Formula & Symmetry & Theory & Remark & Enthalpy of formation [eV per atom] \\
\hline
Re$_{2}$AgAl & P4/mmm, tetragonal & r²SCAN & - & 0.53 \\
Mg$_{7}$Zr & Fm-3m, cubic & PBEsol & doubtful: it includes the strain energy of another functional's geometry & 0.06 \\
Ge$_{3}$Ta$_{5}$C$_{5}$Sn$_{3}$ & P3m1, trigonal & rSCAN & doubtful: it includes the strain energy of another functional's geometry & 0.44 \\
Sc$_{2}$In$_{2}$GaN$_{5}$ & R3m, rhombohedral & BLYP & - & -0.70 \\
EuDy$_{2}$S$_{4}$ & Pnma, orthorhombic & PBE+U & - & -2.41 \\
Ta$_{2}$I & C2/m, monoclinic & PBE & doubtful: it includes the strain energy of another functional's geometry & 0.50 \\
PbSrTi$_{2}$O$_{6}$ & P-6m2, hexagonal & LAK & - & -2.80 \\
Al$_{2}$PAs & R3m, rhombohedral & PBE & doubtful: it includes the strain energy of another functional's geometry & -0.55 \\
VCoSi & F-43m, cubic & r²SCAN & - & -0.54 \\
Sc$_{4}$MgZnS$_{8}$ & F-43m, cubic & MACE-MPA-0 (machine-learned potential) & - & -1.69 \\
IrCo2NiPt4 & P4/mmm & LDA & doubtful: it includes the strain energy of another functional's geometry & 0.14 \\
LiCaAlSb$_{2}$ & Pmmm, orthorhombic & PBE & - & -0.11 \\
NaAg4Sb2 & R-3m & vdW-DF-C09 & doubtful: it includes the strain energy of another functional's geometry & -0.04 \\
Sb$_{5}$As$_{3}$ & R3m, rhombohedral & PET-OMAD-S (machine-learned potential) & - & 0.01 \\
NbNi$_{9}$Ga$_{2}$ & P4/mmm, tetragonal & PBEsol & - & -0.36 \\
LaScInN$_{3}$ & Imm2, orthorhombic & PET-OMAD-S (machine-learned potential) & doubtful: it relaxed to a cell whose proportions differ from the given one's by over 8% & -0.91 \\
HfWTe4 & P2/m & PBE & doubtful: it includes the strain energy of another functional's geometry & -0.29 \\
VReS3Se & P3m1 & PBE+D3(BJ) & - & -0.64 \\
Hf$_{2}$As$_{2}$S & P-3m1, trigonal & PBE & - & -0.76 \\
Sc2CoMoO6 & C2/m & optB88-vdW & doubtful: it includes the strain energy of another functional's geometry & -2.63 \\
Mn$_{2}$FePdNi$_{12}$ & Pmmm, orthorhombic & PBEsol & - & -0.04 \\
K$_{2}$AgGaH$_{6}$ & Fm-3m, cubic & PBEsol & - & -0.09 \\
K$_{2}$CuFeBr$_{6}$ & P4/mmm, tetragonal & AM05 & - & -1.02 \\
TaReS$_{2}$Se$_{2}$ & P-6m2, hexagonal & PET-OMat-S (machine-learned potential) & doubtful: it includes the strain energy of another functional's geometry & -0.58 \\